Task: estimate the r2SCAN result for Ba6Cd2In (Fmmm).
Answer: shortest Ba–In bond length 3.62 Å and shortest Ba–Cd bond length 3.63 Å